Calculated properties

Calculations on BiLa3As2 (space group Immm) with DFT (LDA) yield an electronic density of states near the Fermi level (within about 0.2 eV) of 0.142 states/eV per atom.

Calculations on La2AlTe (space group Cmcm) with r²SCAN+D4 yield an electronic density of states near the Fermi level (within about 0.2 eV) of 0.692 states/eV per atom.

Calculations on Nb2V2CN (space group P3m1) with DFT-PBEsol yield an electronic density of states near the Fermi level (within about 0.2 eV) of 0.464 states/eV per atom, a shear modulus (VRH average) of 114.4 GPa, a Young's modulus (Voigt–Reuss–Hill average) of 295.6 GPa, an elastic stiffness c11 of 440.6 GPa, an elastic stiffness c12 of 133.1 GPa and an elastic stiffness c13 of 137.0 GPa.

Calculations on TiRu2 (space group Cmcm) with AM05 yield an electronic density of states near the Fermi level (within about 0.2 eV) of 1.157 states/eV per atom.

Calculations on CuAuZr2 (space group Pmm2) with vdW-DF-cx yield an electronic density of states near the Fermi level (within about 0.2 eV) of 1.069 states/eV per atom and a mean magnitude of the group velocity on the Fermi surface of 2.777 10⁵ m/s.

Calculations on Sc2LuS3 (space group P-3m1) with DFT-PBEsol yield an electronic density of states near the Fermi level (within about 0.2 eV) of 0.464 states/eV per atom, a shear modulus (VRH average) of 57.20 GPa, a Young's modulus (Voigt–Reuss–Hill average) of 146.2 GPa, an elastic stiffness c11 of 183.0 GPa, an elastic stiffness c12 of 56.44 GPa and an elastic stiffness c13 of 89.32 GPa.

Calculations on TiMoPtNi (space group Pmmm) with SCAN yield an electronic density of states near the Fermi level (within about 0.2 eV) of 0.663 states/eV per atom and a mean magnitude of the group velocity on the Fermi surface of 4.177 10⁵ m/s.

With BEEF-vdW, we obtain for IrNi5 (space group Cmmm) (-1.5% biaxial strain in the (010) plane) an electronic density of states near the Fermi level (within about 0.2 eV) of 1.530 states/eV per atom, an electron spin polarization in an energy window around EF of -46.21 % and a maximum local spin moment of 0.679 μB.

Calculations on In2ZnCu (space group P63/mmc) with DFT-PBEsol yield an electronic density of states near the Fermi level (within about 0.2 eV) of 0.344 states/eV per atom.

Calculations on AlPt6Zr (space group P4/mmm) with hybrid DFT (HSE06) yield an electronic density of states near the Fermi level (within about 0.2 eV) of 0.351 states/eV per atom.

With DFT (LDA), we obtain for PbZr2AsTe2 (space group P-4m2) an electronic density of states near the Fermi level (within about 0.2 eV) of 0.378 states/eV per atom.

Calculations on Al3InGd (space group I4mm) with DFT-PBEsol (remark: not the ground state) yield an electronic density of states near the Fermi level (within about 0.2 eV) of 0.623 states/eV per atom, an electron spin polarization in an energy window around EF of -27.93 %, an elastic stiffness c11 of 75.33 GPa, an elastic stiffness c12 of 72.11 GPa, an elastic stiffness c13 of 55.23 GPa and an elastic stiffness c33 of 97.36 GPa.

With DFT-PBEsol, we obtain for InV4SiC2 (space group P-6m2) an electronic density of states near the Fermi level (within about 0.2 eV) of 0.582 states/eV per atom, a shear modulus (VRH average) of 122.0 GPa, a Young's modulus (Voigt–Reuss–Hill average) of 302.0 GPa, an elastic stiffness c11 of 332.8 GPa, an elastic stiffness c12 of 97.30 GPa and an elastic stiffness c13 of 136.9 GPa.

Calculations on Ti2Pt2NiCuAl2 (space group P-4m2) with DFT (LDA) yield an electronic density of states near the Fermi level (within about 0.2 eV) of 0.649 states/eV per atom.

With DFT (LDA), we obtain for Rh2Ru4NbTa (space group P4/mmm) an electronic density of states near the Fermi level (within about 0.2 eV) of 0.922 states/eV per atom.

With optB88-vdW, we obtain for delafossite CoPtO2 (shear strain of +3% between the [1-100] and [11-20] directions) an electronic density of states near the Fermi level (within about 0.2 eV) of 0.220 states/eV per atom, a mean magnitude of the group velocity on the Fermi surface of 5.125 10⁵ m/s, a strain energy per atom of 2.763 meV/atom and a tangential stress of 2.889 GPa.